Calculated properties

compound, symmetry, functional, ΔH_f [eV/atom], lab value
MgSnO2F2, Pmma, DFT (r2SCAN), -2.81, -
body-centered tetragonal ZnO, -, DFT (r2SCAN), -1.60, "ZnO (zincite, P63mc): formation enthalpy = -348 kJ/mol (298 K)"
MnCl2, Fd-3m, r²SCAN+U+rVV10, -1.63, "MnCl2 (hexagonal, R-3m): formation enthalpy = -481.3 kJ/mol, or -1.663 eV/atom"
Zn3Al, P4/mmm, DFT (r2SCAN), 0.04, -
K2CdSnTe4, I-42m, r²SCAN+rVV10, -0.79, -
Y5Bi2O6F9, C2, DFT (r2SCAN), -3.64, -
Li4Ti4Ni5Ge5, I-4, DFT (r2SCAN), -0.60, -
Sn3Ge4Si, R3m, r²SCAN+rVV10, 0.07, -
10H-SiC, P3m1, DFT (r2SCAN), -0.30, "SiC (β, cubic, F-43m): formation enthalpy = -65.3 kJ/mol (298 K)"
WTc4Si3, I4/mcm, DFT (r2SCAN), -0.38, -
Li2Be5P4, P-42m, r²SCAN+rVV10, -0.44, -
FeBe7GaB, R-3m, DFT (PBEsol), 0.12, -
V3SiB4, Pmmm, DFT (PBEsol), -0.72, -
Ca2Ta2O6F, Fd-3m, r²SCAN+rVV10, -3.35, -
GeAsTe, Pnna, DFT (r2SCAN), -0.06, -
BC2P, I-42d, DFT (r2SCAN), -0.11, -
IrZnGa, Fdd2, DFT (r2SCAN), -0.39, -
Li4PdPt, P6/mmm, DFT (PBEsol), -0.41, -
ScSbTe3, C2/c, r²SCAN+rVV10, -0.76, -
MgAs2O6, P42/mnm, hybrid DFT (HSE06), -1.53, -
WBO4, I41/amd, DFT (r2SCAN), -2.27, -
Pm3Pd20P7, Fm-3m, DFT (r2SCAN), -0.62, -
HfRu2Ir2Ga3, I-42d, r²SCAN+rVV10, -0.69, -
zinc-blende BeSe, F-43m, DFT (r2SCAN), -0.94, -
In3GaS4, R3m, r²SCAN+rVV10, -0.70, -
LiSc2O3, Immm, DFT (r2SCAN), -3.20, -
CuGaSi2As4, Pc, hybrid DFT (HSE06), -0.20, -
Sn3TaO8, Immm, DFT (r2SCAN), -2.10, -
ZnBe2O3, Imm2, hybrid DFT (HSE06), -2.36, -
Na2(H2O2)(PF6)2, P-1, r²SCAN+rVV10, -2.49, -
Hf3Be4C5, R-3m, DFT (r2SCAN), -0.64, -
TaNiB2, C2/m, DFT (PBEsol), -0.68, -